With LDA (VWN), we obtain for half-Heusler HfPdSn a calculated electronic band gap of 0.42 eV.

Calculations on ZrTaMo₂ (Fm3̄m) with HSE06 yield a calculated electronic band gap of 0.00 eV.

With HSE06, we obtain for Na₂Al₂SSe₃ (C2) a calculated electronic band gap of 3.89 eV.

Calculations on SrCaSc2P2O2 (Pm) with PBEsol0+SOC yield a calculated electronic band gap of 2.94 eV.